DFT results

gas-phase reaction GeCl3I → GeCl3 + I by PBE0-D3(BJ) => bond dissociation enthalpy at 298 K 240.6 kJ mol⁻¹, entropy change of the reaction at 298 K and 1 bar 138 J/(mol K)
the gas-phase ion-pair formation e⁻ + [LiBr]2 → LiBr⁺ + LiBr⁻ + e⁻ by ωB97M-V//ωB97X-D3(BJ) (remark: not checked against measurements) => reaction threshold energy from thermochemistry at 0 K 10.47 eV
α-phase Al2O3(0001) surface after hydroxylation, with an areal density of bridging OH of 15.3 nm⁻², reaction O-H* + Si2H6 → O-SiH3* + SiH4 (first ligand exchange), surface supercell of 1.37 nm² by r²SCAN+rVV10 => Si-O bond length of the newly formed bond in the product 1.70 angstrom
PtSi in Pnma, freestanding 0.54 nm thick membrane with (010) surface orientation, made, thickness of 3 atomic planes by r2SCAN (remark: not checked against measurements) => excess energy with respect to bulk at 0 K 0.542 eV atom⁻¹, effective surface energy γ_eff at 0 K (excess energy per nominal area) 1.56 J/m2
SiH3-SiH3 + H3PO4 reaction in water (Si–Si cleavage, cluster model of Si), 1 M etchant, +3 explicit H2O, direct reaction, no adduct formed by LC-ωPBE-D3(BJ)/SMD//B3LYP-D4 (remark: this method missed its lab check) => ΔG‡ at 25 °C (maximum rise in G from the reactants or any prior minimum) 143.1 kJ mol⁻¹, log10 of the reaction rate per bond in 1/s from the Eyring equation at 25 °C with 1 M etchant -12.3
interstitial F in amorphous In-Zn oxide (In:Zn = 1:3), at a site where it rests at charge -1 as a fluoride ion, with F bonded to In at 2.15 Å, Zn at 2.16 Å, Zn at 2.24 Å, Fermi level at the conduction band minimum, against ½F2 by HSE06 (relaxed in HSE06) (remark: a learned potential made the glass; not checked against measurements; one site in one model) => formation energy in charge state -1 -2.84 eV
α-quartz SiO2, C_Si-P_Si complex, charge +1, atom: O with 1 P at 1.47 Å, 1.5 Å from the defect by PBEsol ΔSCF on r²SCAN geometries (remark: such values missed their lab check) => ΔBE(O 1s) vs. defect-free bulk -0.63 eV
dissociative ionization of gas-phase InOBr by electron impact to give InBr⁺ + O + 2e⁻ by r²SCAN-D4//ωB97X-D3(BJ) (remark: not checked against measurements) => reaction threshold energy from thermochemistry at 0 K 11.58 eV